At the LDA on r2SCAN+rVV10 geometries level, an isolated slab with 8 metal-atom layers built from bulk P21/c ZrO2 in the (-101) orientation (exchange of one O for 2 F on both faces, 3 per face per 35 Å² cell) (remark: not checked against measurements) shows a surface energy (mean of both faces, relative to the crystal and free HF and H2O at 0 K) of -1.03 J/m2, an energy relative to the bulk monoclinic (P21/c) phase and free HF and H2O at 0 K of -283.8 meV per cation, an energy change from the bare film (per O replaced by 2 F, taking up HF and giving off H2O, negative if favorable) of -1.873 eV and a magnitude of the difference between its faces' vacuum levels of 0.00 eV.